First-principles data

r2SCANh gives Ag16Hg7PdGe8S32 [P1] a computed band gap of 1.56 eV.

r2SCAN+U predicts that Rh2W3O12 [R-3] has a formation energy of -1.76 eV per atom.